{"formula": "RbKPtTe2", "sg": "#44", "xc": "r²SCAN", "electron effective mass [m0]": 0.43}
{"formula": "Ni5Al", "sg": "#189", "case": "(10-10) slab, t_film = 11.2 Å", "xc": "GGA-PBEsol", "computed band-gap energy [eV]": 0.0}
{"formula": "delta′-NbN", "case": "point defect In_{Nb}, 1-in-18 replacement", "xc": "r²SCAN", "length of lattice vector a [Å]": 2.981, "unit-cell edge length c [Å]": 5.601, "mean distance between the dopant and its 6 nearest neighbours [Å]": 2.314, "per-atom volume change ΔV/V0 [%]": 1.118}
{"formula": "Mg4CdHgZn2Se8", "sg": "#6", "xc": "r²SCAN", "hole effective mass (harmonic mean over directions) [m0]": 0.390, "enthalpy of mixing ΔH_mix from the R3m end members Mg2HgZnSe4 and Mg2CdZnSe4 [meV atom⁻¹]": 0.077}